chalcopyrite MgSiAs2 in I-42d, at 1 GPa by r2SCAN+D3(BJ)-ATM => ε(0) 10.6
Mg$_{5}$Zn$_{2}$O$_{7}$ (magnesium zinc oxide) in I4/mmm, no. 139, at 10 GPa by DFT (r2SCAN) => direction-averaged lattice contribution to the thermal conductivity at room temperature 30.08 W/(m·K), in-plane (⊥ c) lattice thermal conductivity at room temperature 33.69 W/(m·K), κ$_{l}$,avg (300 K, no isotope scattering) 31.54 W/(m·K)
V5Sn in Cmmm by DFT (r2SCAN) => heat of formation -0.06 eV/atom
Ta$_{2}$Si$_{3}$C$_{4}$Ge in I$\bar{4}$m2, no. 119 by revTPSS (remark: doubtful: it includes the strain energy of another functional's geometry) => heat of formation 0.22 eV/atom
Fr2AgInCl6 in Fm-3m by DFT (PBEsol) => G$_{H}$ 11.85 GPa, aggregate Young's modulus Y (VRH) 31.67 GPa, stiffness matrix element C11 47.19 GPa, stiffness matrix element C12 24.56 GPa, stiffness matrix element C44 12.23 GPa, Poisson's ratio (Hill) 0.336
GaAlSb$_{2}$S$_{6}$ in R3m, no. 160 by rVV10 => heat of formation -0.58 eV/atom
Ba-Rh-Ga compound BaRhGa$_{3}$ in I4mm, no. 107 by DFT (r2SCAN) => cell volume per atom 21.6 Å³/atom
Ni-Cu-Zn compound NiCu$_{2}$Zn in Fm$\bar{3}$m, no. 225 by DFT (r2SCAN) => density 9.010 g/cc, ⟨d$_{NN}$⟩ 2.468 Å, cell length a 5.700 Å, mean bond length between the Cu site and its 8 nearest neighbours 2.468 Å